DFT results

Q: What does ωB97M(2) with measured sublimation enthalpies and rev-vdW-DF2's formation energy of the solid give for the reaction Ni(iPr-amd)2(g) + 2 SiH4(g) → NiSi2(s) + 2 CH3CH(CH3)NCHCH3(g) + 2/3 CH3CHCH2(g) + 2 CH3CN(g) + 5 H2(g) (iPr-amd: N,N'-diisopropylacetamidinate) (remark: the same calculation in ωB97M-V missed its lab check)?
A: The ΔH_298K for the reaction is 0.81 eV.

Q: What does ωB97M(2) with measured sublimation enthalpies and rev-vdW-DF2's formation energy of the solid give for the reaction Pt(acac)2(g) + SiH3N(CH3)2(g) → PtSi(s) + 2 CH3C(O)CHCCH2(g) + CH3NCH2(g) + H2(g) + 2 H2O(g) (acac: acetylacetonate) (remark: the same calculation in ωB97M-V missed its lab check)?
A: The ΔH_298K for the reaction is 1.94 eV.

Task: estimate the ωB97M-V with measured sublimation enthalpies and rev-vdW-DF2's formation energy of the solid result for the reaction Co(acac)2(g) + SiHCl3(g) + 2 H2(g) → CoSi(s) + 2 CH3CCH(g) + C2H4(g) + 2 CO(g) + 3 HCl(g) + 2 H2O(g) (acac: acetylacetonate) (remark: this method missed its lab check).
Answer: ΔH_298K for the reaction 6.19 eV

Q: What does ωB97M-V with measured sublimation enthalpies give for the reaction Rh(C2H4)2(acac)(g) + 8 N2O(g) → Rh(s) + 2 C2H4(g) + 5 CO2(g) + 7/2 H2(g) + 8 N2(g) (acac: acetylacetonate) (remark: this method missed its lab check)?
A: The ΔH_298K for the reaction is -23.89 eV.